DFT results

Formula & Space group & System & Functional & Remark & Result \\
\hline
bare (111)-oriented Rh & - & band of the bend of OH bonded to three Rh (mixed with the antisymmetric Rh-O stretch of OH bonded to three Rh; 2 modes per cell) at the reacting site after the step H2O → OH* + H* (H2O dissociates at a bond to H), 1.0 nm² cell & GGA-PBEsol & such values missed their lab check in r2SCAN+rVV10; the product may have lower forms & intensity-weighted centroid of the harmonic frequencies 485 cm-1 \\
HBr(ads) → Br(ads) + H(ads) on Al$_{3}$Ta(110) (Al termination) with 7.2 Br nm⁻² preadsorbed & - & 1.4 nm² cell & optB88-vdW//rev-vdW-DF2 & the same calculation in rev-vdW-DF2 missed its lab check on clean surfaces' barriers; the layer has a lower arrangement that the search missed; the surface itself rearranges; may include a further rebuilding of the surface; the saddle is mainly another motion than the bond's breaking & transition-state destabilisation relative to the clean surface, both energies referenced to the gas (positive = less stable) 0.29 eV \\
NiGe & Pnma, #62 & MnP-type structure, axes b < a < c, in tension along [001], other stresses relaxed & r²SCAN & - & ε$_{trans}$ (⊥ load, ⊥ [100]) at ε$_{axial}$ = +8.1% -2.3 %; ε$_{trans}$ (⊥ load, ⊥ [100]) at ε$_{axial}$ = +8.5% -2.3 %; ε$_{trans}$ (⊥ load, ⊥ [100]) at ε$_{axial}$ = +8.8% -2.3 %; ε$_{trans}$ (⊥ load, ⊥ [100]) at ε$_{axial}$ = +9.1% -1.9 %; ε$_{trans}$ (⊥ load, ⊥ [100]) at ε$_{axial}$ = +9.4% 3.2 %; ε$_{trans}$ (⊥ load, ⊥ [100]) at ε$_{axial}$ = +10% 2.8 % \\
amorphous InGaZnO$_{4}$ with a surface OH density of 6.9 nm⁻² & - & surface O atom (bonded to H and In, and to Al of the adsorbate; 0.3 Å above the adsorbate-free surface's top heavy atom) beside the adsorbed product of the step O-AlEt2* + H2O → O-AlEt(OH)* + C2H6 (earlier: AlEt3 monomer binds at O-H and loses Et as C2H6), coverage 0.86 per nm² & r2SCAN on r2SCAN+rVV10 geometries & one small patch, and a learned potential made the glass; the surface is metastable, as it has a lower form; the product may have lower forms & Bader charge on O in the ground state -1.39 e; O Bader charge (core-hole state, incl. hole charge) -0.84 e \\
rutile SnO2 & P42/mnm & Ag on Sn's site, net spin 2 μB at charge -1 and 1 μB at charge -2 & r²SCAN & one charge would lose its carrier to a band & mass-weighted displacement ΔQ between charge states -1 and -2 1.36 amu^½ Å; max. atomic displacement, -1/-2 0.12 Å \\
substrate-free cubic CeO$_{2}$ film (Fm-3m fluorite phase, (111) orientation, 6 cation layers) & - & 1×2 cell, bare, doped with 2 La for Ce and 1 O vacancy per 102 Å² cell, dopants in the second cation layer & one-shot HSE06 on r2SCAN+rVV10 orbitals and geometries & not checked against measurements & solution energy (taking up hexagonal La2O3 and giving off fluorite CeO2) -0.140 eV per La \\
BN & F-43m & O on N's site next to S on N's site, charge +1, spin 1/2, about Cs symmetry, nucleus: B with 4 N at 1.55 to 1.58 Å, 2.3 Å from the atom with the most spin, mean of 2 alike & HSE & this charge is never the stable one & e²qQ/h for ¹¹B -0.36 MHz; quadrupole asymmetry parameter 0.28; integrated spin magnetization in the atom's Voronoi volume 0.024 electrons; net s-electron spin within the atom's projector augmented-wave sphere 0.002 electrons; atomic p spin population ρ$_{p}$ (PAW sphere) 0.004 electrons \\
protonolysis reaction GeCl(NH$_{2}$)$_{3}$(g) + NH$_{3}$(g) → Ge(NH$_{2}$)$_{4}$(g) + HCl(g) & - & - & r2SCAN-D4//ωB97X-D3(BJ) & - & heat of reaction ΔH at 298 K 65.8 kJ mol⁻¹ \\
gaseous Pt(PF3)4 & - & 10 Pa in 100 Pa of N2 & unimolecular rate theory on r2SCAN-D4//PBE0-D3(BJ) & the same calculation in ωB97M-V missed its lab check on main-group rates & log10(k$_{max}$ / s⁻¹) for total one-step unimolecular decomposition at 100 °C, with k$_{max}$ an upper bound 2.6 \\
theta-Al$_{2}$O$_{3}$ & C2/m, #12 & Mg–F complex (Mg$_{\mathrm{Al}}$–F$_{\mathrm{O}}$), charge -1, spin 1/2, on the O site with 3 Al at a mean 1.83 Å and the Al site with 6 O at a mean 1.93 Å, about C1 symmetry, nucleus: O with 4 Al at 1.80 to 1.98 Å, 1.8 Å from the atom with the most spin & PBEsol on HSE06 geometries & this charge is never the stable one & isotropic hyperfine parameter a for ¹⁷O -77.6 MHz; ¹⁷O dipolar hyperfine coupling T (A∥ = a$_{iso}$ + 2T) -4.25 MHz; ¹⁷O quadrupole coupling constant -0.60 MHz; integrated spin magnetization in the atom's Voronoi volume 0.041 electrons \\
HfO2 & Pca21 & W on Hf's site, net spin 3 μB at charge -1 and 2 μB at charge -2 & DD-r2SCAN & one charge is never the lowest (negative U) & (-/2-) defect level above the top of the valence band 5.78 eV; (-/2-) defect level below the bottom of the conduction band 1.09 eV \\
polar orthorhombic (Pca21) HfO2 with Al on 6.25% of the cation sites and V on 6.25% of the cation sites & - & stress-free, one quasi-random Hf28Al2V2O64 cell, lowest unconstrained path found for polarization reversal in 32 formula units & HSE06 on r2SCAN+rVV10 geometries & not checked against measurements; the path passes a structure below both polar states & ferroelectric switching energy barrier 1.6 meV per formula unit \\
polar orthorhombic (Pca21) ZrO$_{2}$ with Al on 6.25% of the cation sites and W on 3.12% of the cation sites & - & stress-free, one quasi-random Zr29Al2WO64 cell, lowest unconstrained path found for polarization reversal in 32 formula units & r2SCAN+rVV10 & - & transition-state volume per cation 33.93 Å³; calculated VBM–CBM gap (at the transition state) 3.10 eV \\
Mo$_{3}$Si & Pm$\bar{3}$n, #223 & He interstitial (He$_{\mathrm{i}}$), most stable site, He taken from He gas & RPBE on rescaled r2SCAN geometries & not checked against measurements & solution energy without ZPE correction 5.60 eV; zero-point-corrected dissolution energy (zero-point term from r²SCAN) 5.70 eV \\
the reaction CoH(PF3)4* → CoH(PF3)3* + PF3* on Co/Si-terminated CoSi(100) precovered with 2.6 N(CH3)2 per nm² & - & 1.56 nm² cell & RPBE//rev-vdW-DF2 & only an estimate, as no saddle converged; the clean surface's value is doubtful & transition-state destabilisation relative to the clean surface, both energies referenced to the gas (positive = less stable) 1.44 eV \\
Si$_{2}$Cl$_{6}$ adsorbate on Si(111) with a complete Si–Cl termination layer & - & coverage 0.87 per nm², intact & ωB97M-V//r2SCAN+rVV10 & not checked against measurements & adsorption energy, negative when adsorption is favourable -0.41 eV \\
a shorted capacitor of tetragonal (P4mm) PbZr0.5Ti0.5O3 (001) between Ir-ended IrAl(001) electrodes & - & 17 cation planes thick, ending in PbO, ordered alloy, CsCl-type IrAl strained to fit the film, abrupt single-domain model & PBEsol on r2SCAN+rVV10 geometries & the same calculation in HSE06 missed its lab check; the electrode is strained by up to 5.7% & n-type SBH (polarization away from the interface) 1.00 eV; electron injection barrier at the electrode to which the polarization points 1.05 eV; hole barrier Φ$_{h}$ at the interface with negative bound polarization charge 1.38 eV; hole injection barrier at the electrode to which the polarization points 1.33 eV \\
a-InZnO (In:Zn = 2:1) & - & O atom (neighbours In at 2.13 Å (which has 6 O), In at 2.18 Å (5 O), In at 2.19 Å (6 O), In at 2.23 Å (4 O); 2.61 Å from the defect) at an O vacancy with one H 3.1 Å away (charge 0; as H on metal; the missing O was bonded to 3 In and 1 Zn; the metals nearest to the vacant site are In at 1.8 Å, In at 2.2 Å, In at 2.2 Å, In at 3.4 Å and In at 3.5 Å) & r²SCAN & not checked against measurements; a learned potential made the glass; the structure isn't a minimum in HSE06; this form is never the stable one in HSE06 & A$_{iso}$(¹⁷O) -22.3 MHz; smallest-magnitude principal value of the ¹⁷O hyperfine tensor -13.5 MHz; principal ¹⁷O hyperfine coupling constant of intermediate magnitude -14.0 MHz; largest-magnitude principal component of the oxygen-17 hyperfine interaction -39.3 MHz \\
HCO adsorbed on Mo(110) precovered with 3.6 PF3 per nm² & - & 1.12 nm² cell & rev-vdW-DF2 & - & net Bader charge of the adsorbate -1.10 e; adsorption-induced work function shift Δφ 0.14 eV; maximum harmonic vibrational wavenumber of the adsorbate 2965 cm-1 \\
IrSi & Pnma, #62 & missing Ir atom (v$_{\mathrm{Ir}}$) & PBEsol + transition-state theory with r2SCAN vibrations & the same calculation in r2SCAN missed its lab check on diffusion in compounds; the perfect crystal would probably distort at 0 K; a lower path may exist; the crystal distorts easily, so it may depend on the cell; an unusually small prefactor, for which the harmonic approximation is untested & lg D of the migrating defect in the [001] direction (c axis), D in cm² s⁻¹, 300 °C -29.2 \\
reaction Co(tmeda)* → Co(CH3N(CH3)CH2CHN(CH3)CH3)* + H* on Co/Si-terminated CoSi2(110) & - & tmeda: tetramethylethylenediamine & r2SCAN+rVV10//rev-vdW-DF2 & this method puts whole depositions too far uphill & ΔE$_{r}$ (each adsorbed species calculated separately) -0.47 eV \\
wurtzite AlN & - & vacancy–Ga complex (v$_{\mathrm{N}}$–Ga$_{\mathrm{Al}}$), charge 0, spin 1/2, about C1 symmetry, nucleus: Al with 3 N at 1.89 to 1.91 Å, 2.96 Å from the atom with the most spin & HSE & rough, as it's sensitive to the k-mesh; the isotropic part lacks core polarization & ²⁷Al principal hyperfine constant A$_{ii}$ (smallest in magnitude) -21.1 MHz; principal ²⁷Al hyperfine coupling of second-largest magnitude -31.3 MHz; principal ²⁷Al hyperfine coupling of largest magnitude -32.8 MHz \\
MoH2Cp2 adsorbed on Si-terminated tetragonal MoSi2(112) precovered with 4.8 CH3 per nm² & - & 1.65 nm² cell & RPBE//rev-vdW-DF2 & the same calculation in rev-vdW-DF2 missed its lab check on clean surfaces & surface binding energy of the adsorbate, E$_{b}$ (negative if bound) 0.29 eV \\
4H-SiC & P6$_{3}$mc, #186 & vacancy–Si complex (v$_{\mathrm{C}}$–Si$_{\mathrm{C}}$), 4H polytype, charge -1, C1 symmetry, atom: the defect's Si, with 4 Si as neighbours & r²SCAN & - & ω$_{E}$ (stiffest axis, all other atoms clamped) 510 cm-1; ν̃_E (intermediate-stiffness axis, all other atoms fixed) 499 cm-1; Einstein-oscillator wavenumber ν̃_E for one atom vibrating along its axis of smallest force constant in an otherwise rigid lattice 451 cm-1 \\